{"formula": "tetragonal Nd₂CoO₄", "sg": "#139", "xc": "r2SCAN", "density of states within about 0.2 eV of the Fermi energy [states/eV per atom]": 1.496, "degree of spin polarisation around EF [%]": 62.50, "maximum atom-resolved spin moment [μB]": 2.671}
{"formula": "orthorhombic LaZn₄Ga₂", "sg": "#65", "case": "at 5 GPa", "xc": "HSE06", "density of states within about 0.2 eV of the Fermi energy [states/eV per atom]": 0.262, "polycrystalline shear modulus in the Voigt-Reuss-Hill approximation [GPa]": 52.31, "aggregate Young's modulus Y (VRH) [GPa]": 132.7, "isotropic Poisson ratio (VRH)": 0.268, "longitudinal wave velocity of the polycrystalline aggregate [km s⁻¹]": 4.736, "polycrystalline transverse sound velocity [km s⁻¹]": 2.667}